HCl/Ni(111) was studied in detailed balance with unit sticking on optB88-vdW//rev-vdW-DF2 (remark: the same calculation in rev-vdW-DF2 missed its lab check on binding energies), where its common logarithm of the desorption rate coefficient k_des in s⁻¹ at 200 °C equals 11.0, its common logarithm of the desorption rate coefficient k_des in s⁻¹ at 300 °C equals 11.4 and its common logarithm of the desorption rate coefficient k_des in s⁻¹ at 400 °C equals 11.6.
Within transition-state theory with Eckart tunneling on PBE0-D3(BJ)//ωB97X-D3(BJ), the gas-phase reaction H2O + cyclo[OSiH2OSiH2] → HOSiH2OSiH2OH (second reactant: a molecular model of a siloxane ring of two Si; surface modeled: silica) (remark: not checked against measurements) is found to have a log10(k∞/cm³ molecule⁻¹ s⁻¹) at 100 °C of -18.8, a log10(k∞/cm³ molecule⁻¹ s⁻¹) at 200 °C of -17.5, a log10(k∞/cm³ molecule⁻¹ s⁻¹) at 300 °C of -16.7 and a log10(k∞/cm³ molecule⁻¹ s⁻¹) at 400 °C of -16.1.
Within HSE06 + transition-state theory with r2SCAN prefactors, H_i in a-In-Ga-Zn-O (In:Ga:Zn = 2:1:3) (structure 2, 162 atoms per cell) (remark: a learned potential made the glass; the activation energy is too high, to judge by measurements) is found to have an Ea(D) of the defect (q = +1, 100–400 °C) of 1.14 eV and a log10 of the diffusion pre-exponential factor D0 in cm²/s, charge state +1, 100 to 400 °C of -1.2.
Within ωB97M-V/SMD//B3LYP-D4 with 12 explicit outer waters, the aqueous equilibrium [TeCl5]⁻ + Cl⁻ ⇌ [TeCl6]²⁻ (remark: this method missed its lab check; the method's mean absolute error on like measurements is 1.8 log units) is found to have a log K for binding at 25 °C of -0.1 and a ΔG° of reaction at 25 °C of 0.5 kJ mol⁻¹.
Within ωB97X-D3(BJ), gaseous BEt2Cl⁻ (doublet, anion of: chlorodiethylborane) (remark: the ion is at best metastable) is found to have a highest Hirshfeld spin population on one ethyl ligand of 0.16 and a Hirshfeld spin population on the Cl atom of 0.09.
Within r2SCAN+rVV10, the reaction O-[C3H9Si]* + Hf(NEtMe)4 → O-Hf(NEtMe)3* + [C3H9Si]NEtMe (Hf(NEtMe)4 = tetrakis(ethylmethylamido)hafnium) at a full inhibitor layer of (dimethylamino)trimethylsilane (bound by SiMe3(NMe2) + H* → SiC3H9* + C2H7N; 2.8 per nm²), less one molecule per cell, on amorphous SiO2 with 4.1 OH per nm² (1.45 nm² cell) (remark: one patch of a glass that a learned potential made; the slab has a lower form) is found to have a d(Si–N) of the reacting pair at the TS of 2.12 Å, a d(Hf–O) of the reacting pair at the TS of 2.76 Å, a d(Si–O) of the reacting pair at the TS of 1.91 Å and a d(Hf–N) of the reacting pair at the TS of 2.15 Å.
Within r2SCAN+rVV10 on rev-vdW-DF2 geometries, an ordered monolayer of the phosphonic acid C11H25O4P (R-PO(OH)2 → RPO3H* + ½ H2, R = 11-hydroxyundecyl) on bare Co(0001) (3.81 molecules per nm², 1 per cell) (remark: not checked against measurements; uncertain by about 0.2 μB) is found to have an adsorption-induced change in the spin magnetic moment of the ferromagnetic slab of 0.4 μB per molecule.
Within DFT-PBEsol, Ru2Si (ruthenium silicide) (#62) (remark: not checked against measurements) is found to have a combined area of the spin-up and spin-down Fermi surfaces of 24.6 Å⁻², a vF (Fermi-surface average) of 3.25 ×10⁵ m/s and an electronic density of states at the Fermi energy, N(EF) of 0.720 states/(eV atom).
Within DFT-r2SCAN, a Ga atom (bonded to 4 O; 3.43 Å from the defect) at an O vacancy (charge +2; the missing O was bonded to 1 In and 2 Ga; nearest metals In at 2.2 Å, Ga at 3.0 Å, Ga at 3.0 Å, Zn at 3.1 Å and Ga at 3.4 Å) in amorphous indium gallium zinc oxide with an atomic ratio of In:Ga:Zn = 1:1:2 (remark: such values missed their lab check; a learned potential made the glass) is found to have a nuclear quadrupole coupling constant C_Q of ⁷¹Ga of 21.2 MHz and an electric-field-gradient (EFG) asymmetry η of 0.18.
The reaction Si-CH3 + HCl → Si-Cl + CH4 of one molecule with one Si-CH3 bond in Si27C18O45H54 supercell representing low-k OSG (SiCOH) with 2 terminal methyls per 3 Si (for one 1.83 Å Si–C bond selected for low transition-state energy, attacked Si coordinated by 3 O and 1 C, leaving C by 3 H and 1 Si, at 111°, 111° and 111° to the breaking bond) was studied in transition-state theory on r2SCAN+rVV10 (remark: not checked against measurements; the glass is a bond-switching model; no tunnelling or back reaction), where its log₁₀ A (pre-exponential factor A in s⁻¹, with zero-point correction, 25 °C) equals 11.8, its log10 of the first-order rate constant in s⁻¹ at 400 °C for a molecule adjacent to the bond equals 0.0, its base-10 logarithm of the per-bond reaction rate in s⁻¹ under equilibrium with the gas phase (p = 1 bar, T = 400 °C) equals -5.5, its log₁₀ A (pre-exponential factor A in s⁻¹, with zero-point correction, 400 °C) equals 11.9, its log10 of the first-order rate constant in s⁻¹ at 900 °C for a molecule adjacent to the bond equals 5.0 and its base-10 logarithm of the per-bond reaction rate in s⁻¹ under equilibrium with the gas phase (p = 1 bar, T = 900 °C) equals -0.9.
Within ωB97M-V//ωB97X-D3(BJ), the gas-phase protolysis Si(CH3)3(N(CH3)2) + HCl → SiCl(CH3)2(N(CH3)2) + CH4 is found to have an Eckart transmission coefficient for the highest-energy transition state at 100 °C of 1.1, an Eckart transmission coefficient for the highest-energy transition state at 200 °C of 1.1, an Eckart transmission coefficient for the highest-energy transition state at 300 °C of 1 and an Eckart transmission coefficient for the highest-energy transition state at 400 °C of 1.
gas-phase BH2F fragmenting into BHF and atomic hydrogen was studied in ωB97M-V//ωB97X-D3(BJ) (remark: not checked against measurements), where its energy required to break the bond at T = 0 K equals 4.49 eV.
Within RPBE//rev-vdW-DF2, SiF2CH3 adsorbed on Si-terminated NiSi2(111) (remark: the same calculation in rev-vdW-DF2 missed its lab check) is found to have a formation energy relative to CH4(g), SiH4(g), HF(g) and H2(g) of -2.18 eV.
Within r2SCAN+rVV10, single Ca atom on free-standing graphene with a C monovacancy whose 3 edge atoms are substituted by N (remark: not checked against measurements) is found to have an energy barrier for passing through the monolayer from the landing site of 5.34 eV.
Hf0.5Zr0.5O2 in the orthorhombic Pbcn structure with 3.12% Mn on the cation sublattice and 1.56% charge-compensating vacancies on the O sublattice (zero stress, one Zr16Hf15MnO63 special quasirandom structure (SQS)) was studied in HSE06 on r2SCAN+rVV10 geometries (remark: not checked against measurements), where its offset of the highest occupied level from that of the polar Pca2_1 phase, aligned at the anions equals 0.36 eV and its ΔEC relative to the polar Pca21 phase (aligned at the anions) equals -0.06 eV.
the surface reaction cyclo[C(CH2CH3)(SiH3)CHCHCHCH](ads) → cyclo[C(CH2CH3)(SiH2)CHCHCHCH](ads) + H(ads) on NiSi(111) with mixed Ni/Si termination was studied in RPBE//rev-vdW-DF2 (remark: not checked against measurements), where its reaction energy at infinite separation of the adsorbed species equals -0.84 eV.